Computed values

crystal; space group; method; remark; C11 [GPa]; C12 [GPa]; C13 [GPa]; C33 [GPa]; C44 [GPa]
NaCuHgTe2; P-4m2, #115; DFT (PBEsol); doubtful; 70.69; 33.45; 39.82; 67.44; -3.38
Mg2AsI; R3m; PET-MAD-S 1.6 (machine-learned potential); -; 54.95; 28.85; 8.14; -3.85; 3.71